Simulation summary

Compound  Space group  Case  Method  Remark  Log10 of the vacancies per host atom needed to trap half of the Cl (100 °C)  Log10 of the vacancies per host atom needed to trap half of the Cl (400 °C)  Log10 of the vacancies per host atom needed to trap half of the Cl (800 °C)
dinickel silicide  No. 62  one Cl atom captured by the Ni monovacancy, energetically preferred site on the Ni sublattice  r2SCAN meta-GGA  not checked against measurements; the small cell strains the interstitial, raising its energy; includes the vacancy's move to another kind of site  -31.9  -18.0  -11.6
Ti2AlN  No. 194  one Cl atom captured by the N monovacancy  PBEsol on rescaled r2SCAN geometries  not checked against measurements  -34.4  -19.2  -12.1
iridium oxide  No. 136  one Cl atom captured by the O monovacancy  r2SCAN+rVV10 on rescaled r2SCAN geometries  not checked against measurements  -89.8  -49.6  -30.9
titanium disilicide  No. 63  one Cl atom captured by the Ti monovacancy  RPBE on rescaled r2SCAN geometries  not checked against measurements  -38.9  -22.0  -14.2